Simulation summary

Q: What does TM give for Zr2Cr2CN3 (Imm2) (spins alternating (001) planes) (remark: doubtful: it includes the strain energy of another functional's geometry)?
A: The energy difference ΔE relative to the ferromagnetically initialised solution is -3.03 meV per Cr atom.

Q: What does r²SCAN give for CrO2S3Sb2 (I4/mmm) (spins alternating (101) planes) (remark: doubtful: it includes the strain energy of another functional's geometry)?
A: The energy difference ΔE relative to the ferromagnetically initialised solution is 65.29 meV per Cr atom.

Q: What does HSE06 give for Al2CCr5N2 (R-3m) (spins alternating (11-20) planes) (remark: doubtful: it includes the strain energy of another functional's geometry)?
A: The energy difference ΔE relative to the ferromagnetically initialised solution is -181.1 meV per Cr atom.

Task: estimate the LDA result for CrPPt5 (P4/mmm) (no spin) (remark: doubtful: it includes the strain energy of another functional's geometry).
Answer: energy difference ΔE relative to the ferromagnetically initialised solution 647.9 meV per Cr atom

Q: What does mBEEF give for Ag2CrFSe2 (Pmmn) (no spin) (remark: doubtful: it includes the strain energy of another functional's geometry)?
A: The energy difference ΔE relative to the ferromagnetically initialised solution is 2356 meV per Cr atom.

Q: What does PBEsol+SOC give for LaCrO4 (I41/a) (spins alternating (001) planes) (remark: doubtful: it includes the strain energy of another functional's geometry)?
A: The energy difference ΔE relative to the ferromagnetically initialised solution is 17.89 meV per Cr atom.

Q: What does r²SCAN give for Ca2CrO4 (I4/mmm) (no spin) (remark: doubtful: it includes the strain energy of another functional's geometry)?
A: The energy difference ΔE relative to the ferromagnetically initialised solution is 780.8 meV per Cr atom.

Task: estimate the r²SCAN result for CrPd8 (I4/mmm) (no spin) (remark: doubtful: it includes the strain energy of another functional's geometry).
Answer: energy difference ΔE relative to the ferromagnetically initialised solution 1184 meV per Cr atom

Task: estimate the r²SCAN result for As2Cr3O2Sr2 (I4/mmm) (spins alternating (100) planes) (remark: doubtful: it includes the strain energy of another functional's geometry).
Answer: energy difference ΔE relative to the ferromagnetically initialised solution -221.0 meV per Cr atom

Q: What does WC give for CrI3Rb (C2/m) (no spin) (remark: doubtful: it includes the strain energy of another functional's geometry)?
A: The energy difference ΔE relative to the ferromagnetically initialised solution is 1659 meV per Cr atom.

Task: estimate the TM result for AlCr2InSe6 (Cm) (no spin) (remark: doubtful: it includes the strain energy of another functional's geometry).
Answer: energy difference ΔE relative to the ferromagnetically initialised solution 1333 meV per Cr atom

Task: estimate the r²SCAN result for CrPt3 (I4/mmm) (spins alternating (100) planes) (remark: doubtful: it includes the strain energy of another functional's geometry).
Answer: energy difference ΔE relative to the ferromagnetically initialised solution -125.1 meV per Cr atom

Q: What does PBEsol give for CrN6NbW4 (P-6m2) (no spin) (remark: doubtful: the cells may be in different spin or electronic states, so their differences needn't come from the stated change)?
A: The energy difference ΔE relative to the ferromagnetically initialised solution is 4.19 meV per Cr atom.

Q: What does OFR2 give for Cr2LuO8Y (I-4m2) (no spin) (remark: doubtful: it includes the strain energy of another functional's geometry)?
A: The energy difference ΔE relative to the ferromagnetically initialised solution is 255.1 meV per Cr atom.

Q: What does HSEsol give for CrCsH6MgRb (P3m1) (spins alternating (0001) planes) (remark: doubtful: it includes the strain energy of another functional's geometry)?
A: The energy difference ΔE relative to the ferromagnetically initialised solution is -1.79 meV per Cr atom.

Q: What does PBEsol+U+SOC give for Cr2O5Sr2 (Pmmm) (spins alternating (001) planes) (remark: doubtful: it includes the strain energy of another functional's geometry)?
A: The energy difference ΔE relative to the ferromagnetically initialised solution is -72.73 meV per Cr atom.

Task: estimate the PBEsol result for CrHfNaTe4 (Cm) (no spin).
Answer: energy difference ΔE relative to the ferromagnetically initialised solution 736.7 meV per Cr atom

Task: estimate the PBEsol result for CrCdO6I (P-31c) (spins alternating (0001) planes).
Answer: energy difference ΔE relative to the ferromagnetically initialised solution 0.26 meV per Cr atom

Q: What does LDA give for Cr2Pd3Pt3 (Fmmm) (no spin) (remark: doubtful: it includes the strain energy of another functional's geometry)?
A: The energy difference ΔE relative to the ferromagnetically initialised solution is 588.1 meV per Cr atom.

Task: estimate the HSE03 result for CrRaS2 (P4/nmm) (spins alternating (100) planes) (remark: doubtful: it includes the strain energy of another functional's geometry).
Answer: energy difference ΔE relative to the ferromagnetically initialised solution -14.67 meV per Cr atom

Q: What does LDA give for CrGa5Y (P4/mmm) (no spin) (remark: doubtful: it includes the strain energy of another functional's geometry)?
A: The energy difference ΔE relative to the ferromagnetically initialised solution is 153.7 meV per Cr atom.

Task: estimate the WC result for Cr2GaN (R3m) (no spin) (remark: doubtful: it includes the strain energy of another functional's geometry).
Answer: energy difference ΔE relative to the ferromagnetically initialised solution 0.08 meV per Cr atom

Q: What does LDA+U give for CrLi2O4Rb (I-42m) (spins alternating (001) planes) (remark: doubtful: it includes the strain energy of another functional's geometry)?
A: The energy difference ΔE relative to the ferromagnetically initialised solution is -0.64 meV per Cr atom.

Q: What does r2SCAN+rVV10 give for CrO6Pd2 (C2/m) (no spin)?
A: The energy difference ΔE relative to the ferromagnetically initialised solution is 1161 meV per Cr atom.